Simulation summary

| Formula | Symmetry | System | Theory | Remark | Energy relative to the P3121 structure [meV/atom] |
|---|---|---|---|---|---|
| ZrO2 (zirconium dioxide) | C2/m | - | TPSS | doubtful: it includes the strain energy of another functional's geometry | -231.9 |
| alpha-boron trioxide | P3121 | relaxed from P31 | DFT (LDA) | doubtful: it includes the strain energy of another functional's geometry | -0.01 |